Simulation summary

Calculations on SiH2Cl2 on the Si-terminated CoSi2(111) surface with a precoverage of 3.4 EtCp per nm² (simulation cell of 1.49 nm² in the surface plane) with rev-vdW-DF2 (remark: the layer has a lower arrangement that the search missed) yield an intramolecular Cl–Si bond length of the adsorbed species of 2.06 angstrom and an intramolecular Si–H bond length of the adsorbed species of 1.48 angstrom.